With DFT-PBEsol, we obtain for a N-on-O substitution (N_O) in Ba2RuInO6 in Fm-3m, no. 225 (substitution level 1/18) (remark: not the ground state) a substitution energy of 3.5 eV.

With DFT-HSE06, we obtain for RbSnTe2S in P-1, no. 2 (remark: doubtful: the cells may differ in a second way, such as a distortion that only some of them made, so their differences needn't come from the stated change) a computed band gap of 1.7 eV.

Calculations on Zn8CdSe9 in Cm, no. 8 (dopant pair: middle) with DFT-PBEsol yield an interaction energy of the pair (negative for attraction) of -0.051 eV.

Calculations on Ga3As2N in Cmc2_1, no. 36 with DFT-r2SCAN yield a transverse speed of sound in a polycrystal of 3.282 km/s and an elastic Debye temperature of 412.4 K.

With DFT-PBEsol, we obtain for CuAgSb2S4 in Pmn2_1, no. 31 an electron effective mass of 0.57 electron masses.

With DFT-PBEsol, we obtain for a thin (101)-oriented layer of BaMg (approximately 12 Å thick, with Ca on the outermost Ba sites) a mean distance to the nearest neighbour of 3.419 Å, a height between the outermost atoms of 8.522 Å and a distance from a replaced site to the nearest atom of the rest of the film of 3.323 Å.

With DFT-PBEsol, we obtain for a neutral In antisite on the Ru site (In_Ru) in Y2RuIn3 in P6_3/mmc, no. 194 (36-atom cell, chemical potentials of the pure elements) a formation energy of 0.1 eV.

With B3LYP, we obtain for a neutral As-on-P antisite in In5P4As in I-4 (30-atom cell) a computed widest gap near the Fermi level of 1.526 eV and a computed gap between filled and empty levels of 1.526 eV.

With PET-OMat-S (machine-learned potential), we obtain for the (001) WGe2 surface in Pnma, no. 62 (film 12.8 angstroms in thickness) a surface energy of 2.0 J/m².

Calculations on the neutral Cu vacancy (V_Cu) (site 3 of 3) in AgCu3Al2 in P3m1, no. 156 (54-atom cell, chemical potentials of the pure elements) with DFT (LDA) (remark: doubtful: it includes the strain energy of another functional's geometry) yield a formation energy of 1.1 eV.

Calculations on the (10-10) La3CoAl3Si2 surface in P-62m, no. 189 (film 6.1 angstroms in thickness) with DFT (LDA) yield a work function of 3.2 eV.

Calculations on AlB4N4P in Cm, no. 8 with DFT-r2SCAN yield an energy of mixing from B5N4P and Al5N4P in the Imm2 structure of 53.12 meV/atom.

Calculations on Ti3Mo2 in R-3m, no. 166 with MACE-MPA-0 (machine-learned potential) (remark: without LO-TO splitting) yield a highest zone-center phonon of 224 cm⁻¹.

With HISS, we obtain for the (11-20) WMoAl2N4 surface in P3m1, no. 156 (film 6.0 angstroms in thickness) (remark: doubtful: it includes the strain energy of another functional's geometry) a surface energy of 1.5 J/m².

Calculations on Ta3W2Mo in P3m1, no. 156 with PET-OMat-S (machine-learned potential) yield a lowest optical phonon at the zone centre (negative if imaginary) of 121.8 cm⁻¹.

Calculations on a Zn-on-Ag substitution (Zn_Ag) in a sheet of Ag2HfCl6 (substitution level 1/8) with BEEF-vdW yield a net spin moment of the cell of 1 μB and a largest spin moment on one atom of 0.171 μB.